crystal  symmetry  method  result
Cu4W  No. 139  DFT-LDA  theoretical band gap 0.00 eV
ordered In0.4Ga0.6As0.8Sb0.2  No. 8  MACE-MPA-0 (machine-learned potential)  shear modulus (Hill average) 24.66 GPa; Young's modulus (Hill average) 63.92 GPa; Poisson's ratio (Hill average) 0.296; Vickers hardness (empirical estimate) 3.723 GPa; longitudinal speed of sound in a polycrystal 4.028 km/s; transverse speed of sound in a polycrystal 2.167 km/s
AlCo7  No. 225  r2SCAN meta-GGA  density of states within about 0.2 eV of the Fermi level 0.669 states/eV per atom; spin polarisation near the Fermi level -63.53 %; largest spin moment on one atom 1.914 μB
IrRhMo2  No. 47  DFT-LDA  mean Fermi velocity 5.997 10⁵ m/s